Simulation summary

| Compound | Space group | Case | Theory | Remark | Result | expt. |
|---|---|---|---|---|---|---|
| OsRuSb4 | P2/m | - | DFT (PBEsol) | without LO-TO splitting | ω$_{max}$(Γ) 240 cm-1 | - |
| PdAuCuZn | Pmmm | - | HSE06 hybrid DFT | doubtful: it includes the strain energy of another functional's geometry | formation energy from the elements -0.39 eV atom⁻¹ | - |
| TiPtCu$_4$ | F-43m | - | BLYP | doubtful: it includes the strain energy of another functional's geometry | formation energy from the elements -0.20 eV atom⁻¹ | - |
| SrO2 | C2/c | - | r2SCAN meta-GGA | - | a-axis length 7.241 Å; lattice parameter b 3.810 Å; c-axis length 7.446 Å; calculated density 4.418 g/cc; mean NN distance 1.844 Å; conventional unit cell angle β 118.9 degrees | SrO2 (tetragonal, I4/mmm): density = 4.78 g/cm³ (298 K) |
| TiCoAgCu | F-43m | - | EAM (force field) | - | elastic stiffness c11 104.1 GPa; elastic stiffness c12 126.6 GPa; elastic stiffness c44 53.94 GPa | - |
| SnZrCl$_6$ | R-3 | +1.6% uniaxial strain along [0001] | DFT (PBEsol) | without LO-TO splitting | ω$_{max}$(Γ) 320 cm-1 | - |
| GaAl$_3$SbAs$_3$ | P3m1 | - | DFT-LDA | - | formation energy from the elements -0.31 eV atom⁻¹ | - |
| Sr$_4$SbAs | Cmcm | - | DFT (PBEsol) | - | average volume per atom 33.9 Å3/atom | - |
| NiCuSb$_2$ | P-3m1 | -2% biaxial strain in the (11-20) plane | DFT (PBEsol) | without LO-TO splitting | ω$_{max}$(Γ) 267 cm-1 | - |
| ZrRuTe | F-43m | - | DFT-LDA | - | lowest zone-centre optic mode frequency (negative when imaginary) 186.8 cm-1; linear birefringence (e-ray index minus o-ray index) 0.000 | - |
| TaIr$_3$ | P6$_3$/mmc | - | DFT (PBEsol) | - | ρ(300 K) 8.9 μΩ cm | - |
| Ba$_4$H$_4$At$_3$Br | I4mm | - | DFT (PBEsol) | - | static relative permittivity 10.2 | - |